Calculated properties

Compound & System & Method & Remark & Result \\
\hline
α-cristobalite SiO2(101) with 4.9 OCH3 per nm² & Si atom (in Cl3Si; bonded to 3 Cl, and to O of the surface) of reacted SiCl4 (split into Cl3Si (on O) and CH3Cl (with CH3 from the slab, with no bond to the surface)), coverage 0.61 per nm² & HSE06 ΔSCF on r2SCAN+rVV10 geometries & not checked against measurements; other products may be lower & shift in Si 2p3/2 core ionisation energy relative to silicon attached to 4 Cl in SiCl$_4$ gas -1.61 eV \\
Si0.5Ge0.5(100)-(2×1), with one Cl on each dimer atom & Si atom (in H8NSi3; bonded to 3 H and N; one of 2 alike) of reacted trisilylamine (split into ClH8NSi3 (with Cl from the slab, with no bond to the surface) and H (on Ge)), coverage 0.82 per nm² & r2SCAN ΔSCF on r2SCAN+rVV10 geometries & not checked against measurements; one random arrangement of the alloy; other products may be lower & Si 2p3/2 photoelectron binding-energy shift ΔE$_b$, taking Si bonded to 3 H and N in gaseous SiH$_3$(NSi$_2$H$_6$) as zero -0.88 eV; initial-state component of the Si 2p3/2 core-level binding energy shift, referenced to Si bonded to 3 H and N in isolated gas-phase SiH$_3$(NSi$_2$H$_6$) 0.29 eV; final-state (screening) contribution to the Si 2p3/2 core-level shift relative to Si bonded to 3 H and N in gaseous SiH$_3$(NSi$_2$H$_6$) -1.17 eV \\
amorphous Si3N4 with 4.3 NH2 and 4.3 NH per nm² & Si atom (in a molecule with no bond to the surface; bonded to N and 3 C) of intact adsorbed SiMe3(NMe2), coverage 0.86 per nm² & HSE06 ΔSCF on r2SCAN+rVV10 geometries & not checked against measurements; one small patch, and a learned potential made the glass; the surface is metastable, as it has a lower form & ΔBE(Si 2p3/2) vs. Si bonded to N and 3 C in Me3SiNMe2(g) -0.60 eV \\
clean c-TaN(100) with a distorted structure & Si atom (in SiH2; bonded to 2 H, and to N of the surface) of reacted SiH3Cl (split into SiH2 (on N and Ta), H (on Ta) and Cl (on Ta)), adsorbed at a surface density of 0.65 × 10¹⁴ per cm² & RPBE ΔSCF on r2SCAN+rVV10 geometries & not checked against measurements; the thin slab distorts; the surface is metastable, as it has a lower form; the slab is probably too thin, so it may be 0.4 eV off; other products may be lower & Si 2p3/2 CLS (reference: Si bonded to 3 H and Cl in SiH$_3$Cl gas, WF of the adsorbate-free surface added) -4.25 eV \\
hydroxylated anatase TiO$_2$ (001) facet with 4.7 singly coordinated OH groups per nm² & Si atom (in H2ISi; bonded to 2 H and I, and to O of the surface) of reacted SiH2I2 (split into H2ISi (on O) and I (on Ti)), adsorbed at a surface density of 0.78 × 10¹⁴ per cm² & PBEsol ΔSCF on r2SCAN+rVV10 geometries & not checked against measurements; the real surface's full reconstruction is left out; other products may be lower & ΔBE(Si 2p3/2) vs. Si bonded to 2 H and 2 I in SiH$_2$I$_2$(g) -1.35 eV \\
surface-hydroxylated (0001) α-Al$_2$O$_3$ (areal density of bridging OH = 15.3 nm⁻²) & Si atom (in C2H7NSi; bonded to H and N, and to 2 O of the surface) of the adsorbed product of the step O-H* + O-SiH(NMe2)2* → (O)2SiH(NMe2)* + HNMe2 (earlier: SiH(NMe2)3 binds at O-H and loses NMe2 as HNMe2), adsorbed at a surface density of 0.73 × 10¹⁴ per cm² & r2SCAN ΔSCF on r2SCAN+rVV10 geometries & not checked against measurements; the product may have lower forms & Si 2p3/2 BE shift relative to Si bonded to H and 3 N in gaseous SiH(NMe2)3 -0.54 eV; initial-state part of the Si 2p3/2 shift (relative to Si bonded to H and 3 N in gaseous SiH(NMe2)3) 0.15 eV; final-state (screening) part of the Si 2p3/2 shift (relative to Si bonded to H and 3 N in gaseous SiH(NMe2)3) -0.69 eV \\
clean monoclinic ZrO$_2$($\bar{1}$11) slab & Si atom (bonded to 2 H and 2 Cl, and to O of the surface) of intact adsorbed SiH2Cl2, adsorbed at a surface density of 0.75 × 10¹⁴ per cm² & r2SCAN ΔSCF on r2SCAN+rVV10 geometries & not checked against measurements; at best metastable, as a reacted form is lower & ΔBE(Si 2p3/2) vs. Si bonded to 2 H and 2 Cl in SiH$_2$Cl$_2$(g) -1.91 eV; initial-state Si 2p3/2 binding-energy shift vs. Si bound to 2 H and 2 Cl in SiH$_2$Cl$_2$(g) -0.33 eV; final-state (relaxation) contribution to the Si 2p3/2 binding-energy shift vs Si bound to 2 H and 2 Cl in gaseous SiH$_2$Cl$_2$ -1.58 eV \\
hydroxylated m-HfO$_2$($\bar{1}$11) with terminal and bridging OH coverages of 2.3 and 2.3 nm⁻² & Si atom (bonded to 3 I, and to O of the surface) of intact adsorbed SiI4, adsorbed at a surface density of 0.76 × 10¹⁴ per cm² & PBEsol ΔSCF on r2SCAN+rVV10 geometries & not checked against measurements; partly dissociated, with a bond stretched by over 18%; at best metastable, as a reacted form is lower & shift in Si 2p3/2 core ionisation energy relative to silicon attached to 4 I in SiI$_4$ gas -1.07 eV \\
hydroxylated wurtzite ZnO(0001) with a bridging OH density of 5.6 × 10¹⁴ cm⁻² & Si atom (in H8NSi3; bonded to 2 H and N, and to O of the surface; Si-N 1.80 Å, Si-surface O 1.60 Å) of reacted trisilylamine (split into H8NSi3 (on O and Zn) and H (on Zn)), adsorbed at a surface density of 0.92 × 10¹⁴ per cm² & HSE06 ΔSCF on r2SCAN+rVV10 geometries & not checked against measurements; the slab has an unscreened polarization field; other products may be lower & Si 2p3/2 photoelectron binding-energy shift ΔE$_b$, taking Si bonded to 3 H and N in gaseous SiH$_3$(NSi$_2$H$_6$) as zero -2.69 eV \\
bare Ge(100), with buckled dimers (p(2×2)) & Si atom (in Cl3Si; bonded to 3 Cl, and to Ge of the surface) of the adsorbed product of the step SiCl3* → SiCl2* + Cl* (earlier: Si2Cl6 dissociates at its bond to SiCl3; SiCl3 = trichlorosilyl), coverage 0.78 per nm² & PBEsol ΔSCF on r2SCAN+rVV10 geometries & not checked against measurements; the product may have lower forms & Si 2p3/2 BE shift (reference: Si attached to Si and 3 Cl in Si$_2$Cl$_6$ vapor) -2.22 eV \\
clean TiN(100) & Si atom (bonded to 2 C and 2 Cl, and to N of the surface) of intact adsorbed SiMe2Cl2, adsorbed at a surface density of 0.86 × 10¹⁴ per cm² & RPBE ΔSCF on r2SCAN+rVV10 geometries & not checked against measurements; partly dissociated, with a bond stretched by over 18%; at best metastable, as a reacted form is lower & core-level Si 2p3/2 binding-energy shift (relative to Si bonded to 2 C and 2 Cl in gaseous SiMe2Cl2, after adding the adsorbate-free surface's work function) -3.22 eV \\
clean In$_{0.5}$Ga$_{0.5}$As(110) & Si atom (bonded to N and 3 C) of intact adsorbed SiMe3(NMe2), adsorbed at a surface density of 0.69 × 10¹⁴ per cm² & r2SCAN ΔSCF on r2SCAN+rVV10 geometries & not checked against measurements; the alloy is an ordered stand-in & ΔBE(Si 2p3/2) vs. Si bonded to N and 3 C in Me3SiNMe2(g) 0.21 eV; initial-state Si 2p3/2 core-level shift vs. Si bonded to N and 3 C in gas-phase Me3SiNMe2 1.48 eV; final-state component of the Si 2p3/2 core-level shift (CLS) vs. Si bonded to N and 3 C in gas-phase Me3SiNMe2 -1.27 eV \\